PBEsol gives hexagonal pentatitanium trisilicide (r2SCAN-optimized geometry) a ballistic conductance per area (across the (0001) plane) of 0.396 ×10¹⁵ S/m², a ballistic conductance per area (across the (10-10) plane) of 0.288 ×10¹⁵ S/m², a ballistic conductance per area (across the (11-20) plane) of 0.287 ×10¹⁵ S/m² and a ballistic conductance per area (across the (10-11) plane) of 0.377 ×10¹⁵ S/m². PBEsol predicts that tetragonal LaCuAl3 in I4mm (r2SCAN-optimized geometry) has a ballistic conductance per area (across the (001) plane) of 0.323 ×10¹⁵ S/m², a ballistic conductance per area (across the (100) plane) of 0.398 ×10¹⁵ S/m², a ballistic conductance per area (across the (110) plane) of 0.370 ×10¹⁵ S/m², a ballistic conductance per area (across the (101) plane) of 0.396 ×10¹⁵ S/m² and a ballistic conductance per area (across the (111) plane) of 0.371 ×10¹⁵ S/m². HSE06 predicts that LuZn3 in Pnma (r2SCAN structure, axes b < a < c) has a ballistic conductance per area (across the (001) plane) of 0.324 ×10¹⁵ S/m², a ballistic conductance per area (across the (100) plane) of 0.461 ×10¹⁵ S/m², a ballistic conductance per area (across the (010) plane) of 0.527 ×10¹⁵ S/m², a ballistic conductance per area (across the (110) plane) of 0.518 ×10¹⁵ S/m², a ballistic conductance per area (across the (101) plane) of 0.457 ×10¹⁵ S/m² and a ballistic conductance per area (across the (011) plane) of 0.508 ×10¹⁵ S/m². r2SCAN predicts that LuNiAl4 in Cmcm (r2SCAN structure, axes a < c < b) has a ballistic conductance per area (across the (111) plane) of 0.540 ×10¹⁵ S/m².